In₇N₂P₃As₂ (P1, no. 1), O at the P position (site 1 of 3), 1/6 substitution | HSE06 | theoretical gap between filled and empty levels: 0.000 eV
CuHg₂AlSe₄ (I-4, no. 82), Cd at the Hg position (site 1 of 2), 1/8 substitution | PBEsol | theoretical gap between filled and empty levels: 0.000 eV
Ba₂CdAsBi (Cmc2₁, no. 36) | SG4 (remark: doubtful: the k-points may have missed a band edge, or a crossing of bands) | theoretical gap between filled and empty levels: 0.085 eV
Y₄Ge₇ (P2₁, no. 4), neutral Ge vacancy defect (site 4 of 4), simulation box of 44 atoms | PBEsol | theoretical gap between filled and empty levels: 0.000 eV
In₂CrAlO₆ (R3, no. 146) | HISS | theoretical gap between filled and empty levels: 4.917 eV | largest spin moment on one atom: 2.610 μB
Ru₃Sn₇ (Im-3m, no. 229) | HSE12s | theoretical gap between filled and empty levels: 0.000 eV
Pb₂Sn₄S₃Se₃ (P-3m1, no. 164), As at the Se position (next to 6 Sn), 1/9 substitution | HSE06 | theoretical gap between filled and empty levels: 0.000 eV
zeta-niobium(V) oxide, Ge at the Nb position, 1/8 substitution | GW (G0W0 from r²SCAN) | theoretical gap between filled and empty levels: 1.822 eV
NiNbO₄ (I4₁md, no. 109), neutral Nb vacancy defect, simulation box of 36 atoms | optB88-vdW | theoretical gap between filled and empty levels: 0.000 eV
K₂SrSnBr₆ (R3, no. 146), Te at the Br position (site 2 of 2), 16.7% Te substitution | mBEEF | theoretical gap between filled and empty levels: 0.000 eV
KGaH (C2/m) | HSE06 (remark: doubtful: the run may have ended in a false, metastable or unconverged electronic or spin state) | theoretical gap between filled and empty levels: 0.044 eV
K₃YCl₆ (R-3, no. 148), O at the Cl position, 1/24 substitution | PBEsol | theoretical gap between filled and empty levels: 1.052 eV
SnClI (Pnma, no. 62), neutral Sn vacancy defect, simulation box of 24 atoms | HSE06@PBE | theoretical gap between filled and empty levels: 1.682 eV
Hg₃SeTe₂ (Imm2, no. 44), Bi at the Te position, 1/10 substitution | GAM | theoretical gap between filled and empty levels: 0.000 eV
InAl6Sb7 (R3m), neutral Al vacancy (site 6 of 6), 42-atom cell | DD-PBE0 | theoretical gap between filled and empty levels: 0.000 eV
tetradymite-type Bi₂Te₂Se, Ge at the Te position, 1/14 substitution | optB88-vdW | theoretical gap between filled and empty levels: 0.136 eV
Hf₂SnSe₆, two-dimensional crystal | sX-LDA | theoretical gap between filled and empty levels: 0.584 eV
SrCa₂Pt (Pnma, no. 62), neutral native Ca interstitial, simulation box of 32 atoms | HISS (remark: doubtful: a hybrid seldom loses a moment, so this one has probably kept a false state from its start) | theoretical gap between filled and empty levels: 0.092 eV | net spin moment of the cell: 0.000 μB | largest spin moment on one atom: 0.029 μB
HfZrSSe₃ (P3m1, no. 156), I at the S position (next to 3 Zr), 1/6 substitution | DD-RSH-CAM | theoretical gap between filled and empty levels: 0.000 eV
Cd₄Hg₂Se₅Te (P3m1, no. 156), Ga at the Cd position (site 4 of 4), 1/16 substitution | LDA | theoretical gap between filled and empty levels: 0.000 eV
rocksaline MgMoN₂, Y at the Mg position, 1/8 substitution | HSE06 | theoretical gap between filled and empty levels: 0.000 eV
RbBeCl₃ (Cmc2₁, no. 36), neutral F interstitial, simulation box of 30 atoms | CAM-B3LYP | theoretical gap between filled and empty levels: 5.373 eV | net spin moment of the cell: 1 μB | largest spin moment on one atom: 0.418 μB
K2H2VOF5 (C2/c) | HSE06 | theoretical gap between filled and empty levels: 3.588 eV | largest spin moment on one atom: 1.634 μB
nickel carbodiimide (Cmcm, no. 63), P at the N position, 1/16 substitution | PBEsol | theoretical gap between filled and empty levels: 0.000 eV
In₃Ga₅N₈ (Pm, no. 6), neutral Ga vacancy defect (site 4 of 5), simulation box of 32 atoms | PBEsol+D3 (remark: doubtful: the moment doesn't fit the electron count, so bands are partly filled on this k-mesh) | theoretical gap between filled and empty levels: 0.000 eV
Ti4AlN3 (P63/mmc), P substituting for N (site 2 of 2), 16.7% P | r²SCAN+D3(BJ) | theoretical gap between filled and empty levels: 0.000 eV
Cu₈Hg₄Sn₄Te₁₅I (Cm, no. 8) | SCAN+rVV10 | theoretical gap between filled and empty levels: 0.000 eV
Bi₃Te₂Se (P-3m1, no. 164), Mo at the Bi position (site 2 of 3), 1/18 substitution | HISS | theoretical gap between filled and empty levels: 0.019 eV | net spin moment of the cell: 3 μB | largest spin moment on one atom: 2.536 μB
Hg₇ZnTe₈ (Pm, no. 6), As at the Te position (site 4 of 8), 1/16 substitution | HSE06 | theoretical gap between filled and empty levels: 0.000 eV
ZrSn₃SSe₇ (P1, no. 1), neutral native Sn interstitial, simulation box of 24 atoms | rVV10 | theoretical gap between filled and empty levels: 0.000 eV
SnGe₅ (P3m1, no. 156) | HSE06 | theoretical gap between filled and empty levels: 0.123 eV
Rh2BiTe3 (P-3), P substituting for Te, 1 in 18 | LAK | theoretical gap between filled and empty levels: 0.000 eV